DFT results

1. filled skutterudite SrRu4P12: r2SCAN meta-GGA electrons per atom (filled shells, Ru 4d) 7.5, band centre from the Fermi level (filled shells, Ru 4d) -2.03 eV, electrons per atom (filled shells, P 3p) 3.4, band centre from the Fermi level (filled shells, P 3p) -3.63 eV
2. KNiAsO4·H2O (space group Pmn21): r2SCAN+U electrons per atom (filled shells, K 3p) 6.0, band centre from the valence band top (filled shells, K 3p) -11.55 eV, electrons per atom (filled shells, Ni 3d) 8.2, band centre from the valence band top (filled shells, Ni 3d) -2.21 eV, electrons per atom (filled shells, H 1s) 0.4, band centre from the valence band top (filled shells, H 1s) -7.49 eV
3. Bi3SbO7 (space group C2221): r2SCAN meta-GGA electrons per atom (filled shells, Bi 6s) 1.8, band centre from the valence band top (filled shells, Bi 6s) -8.46 eV, electrons per atom (filled shells, Bi 6p) 1.3, band centre from the valence band top (filled shells, Bi 6p) -4.10 eV, electrons per atom (filled shells, Sb 5s) 0.7, band centre from the valence band top (filled shells, Sb 5s) -8.82 eV
4. Mg3Ni4Ga2 (space group C2/m): r2SCAN meta-GGA electrons per atom (filled shells, Ni 3d) 9.0, band centre from the Fermi level (filled shells, Ni 3d) -1.78 eV, electrons per atom (filled shells, Ga 4s) 1.4, band centre from the Fermi level (filled shells, Ga 4s) -7.06 eV, electrons per atom (filled shells, Ga 4p) 3.0, band centre from the Fermi level (filled shells, Ga 4p) -3.37 eV
5. SrTiF5 (space group P21/c): r2SCAN+U electrons per atom (filled shells, Ti 3d) 1.9, band centre from the valence band top (filled shells, Ti 3d) -3.68 eV, electrons per atom (filled shells, F 2p) 5.7, band centre from the valence band top (filled shells, F 2p) -5.69 eV
6. Y2FeGe4 (space group Amm2): r2SCAN meta-GGA electrons per atom (filled shells, Ge 4p) 2.8, band centre from the Fermi level (filled shells, Ge 4p) -3.08 eV
7. AgIn6Sn2 (space group C2/m): r2SCAN meta-GGA electrons per atom (filled shells, Ag 4d) 9.7, band centre from the Fermi level (filled shells, Ag 4d) -5.36 eV, electrons per atom (filled shells, In 5s) 1.4, band centre from the Fermi level (filled shells, In 5s) -4.65 eV, electrons per atom (filled shells, In 5p) 1.7, band centre from the Fermi level (filled shells, In 5p) -3.52 eV
8. LaPt2GaAl (space group I-4m2): r2SCAN meta-GGA electrons per atom (filled shells, Ga 4s) 1.1, band centre from the Fermi level (filled shells, Ga 4s) -6.98 eV, electrons per atom (filled shells, Ga 4p) 2.1, band centre from the Fermi level (filled shells, Ga 4p) -3.63 eV, electrons per atom (filled shells, Al 3p) 2.0, band centre from the Fermi level (filled shells, Al 3p) -3.63 eV